DFT results

We ran HSE06 on r2SCAN geometries on an O atom (bonded to 2 In, 1 Ga and 1 Zn; 2.84 Å from the defect) at an O vacancy (charge 0; the missing O was bonded to 3 In and 1 Zn; nearest metals Zn at 1.7 Å, In at 1.8 Å, In at 2.6 Å, In at 3.1 Å and In at 3.3 Å) in amorphous InGaZnO4 (cooled at 3 K/ps) (remark: such values missed their lab check; a learned potential made the glass) and found that its nuclear quadrupole coupling constant C_Q of ¹⁷O is -3.24 MHz.